DFT results

1. MnGaAl2 (I4/mmm), (112) face: DFT (r2SCAN) vacuum work function 4.26 eV
2. inverse perovskite Sc3InC, (210) face: r2SCAN+rVV10 vacuum work function 3.35 eV
3. CrB-type HfAl (Cmcm), (130) surface: DFT (r2SCAN) vacuum work function 4.21 eV
4. B2 RhGa (Pm-3m), (210) surface: r2SCAN+rVV10 vacuum work function 4.66 eV
5. Y2Ir2Ge (Immm), (112) face: DFT (r2SCAN) vacuum work function 3.60 eV
6. ZrCu6Si2 (P4/mmm), (111) surface: RPBE vacuum work function 4.24 eV
7. ZrRu3C (Pm-3m), (110) surface: DFT (r2SCAN) vacuum work function 4.32 eV
8. Mn2Ga3 (P4/m), (121) face: DFT (r2SCAN) vacuum work function 4.40 eV